amorphous InGaZnO4 (cooled at 270 K/ps), O atom (neighbours Ga at 1.84 Å (which has 4 O), Zn at 1.98 Å (4 O), Zn at 2.15 Å (4 O), In at 2.20 Å (5 O)), defect-free, quenched sample 2 / HSE06 ΔSCF on r2SCAN geometries (remark: not checked against measurements; a learned potential made the glass) / core-level O 1s binding-energy shift (relative to its element's mean in the defect-free film): 0.37 eV
α-cristobalite SiO₂(101) slab with 4.9 Si-bound CH₃ per nm² of surface, O atom (in CO2; bonded to C, and to Si of the surface) of reacted CO2 (turned into C2H3O2 (with CH3 from the slab, on Si)), θ = 0.61 nm⁻² / r2SCAN ΔSCF on r2SCAN+rVV10 geometries (remark: not checked against measurements; other products may be lower) / core-level O 1s binding-energy shift (relative to O bonded to C in gaseous CO2): -3.48 eV / initial-state part of the O 1s shift (relative to O bonded to C in gaseous CO2): -1.48 eV / final-state (screening) part of the O 1s shift (relative to O bonded to C in gaseous CO2): -2.00 eV
hydroxylated (1̄11) face of monoclinic-phase ZrO₂ bearing 4.5 bridging OH groups per square nanometer, O atom (bonded to Ru; accepting an H bond from O; one of 2 alike) of intact adsorbed RuO4, θ = 0.75 nm⁻² / HSE06 ΔSCF on r2SCAN+rVV10 geometries (remark: not checked against measurements; a bond of the surface opens; less sure, as electrons probably drifted into a level that the hole pulls down) / core-level O 1s binding-energy shift (relative to O bonded to Ru in gaseous RuO4): -3.48 eV